Computed values

r²SCAN predicts that Ti2Pd3Cu4 [C2/m] has a G of 62.2 GPa, an elastic modulus of 167 GPa, a ν of 0.34, a mass per unit volume of 9.13 g cm⁻³, a bulk modulus (K) of 172 GPa and a universal anisotropy of 0.93.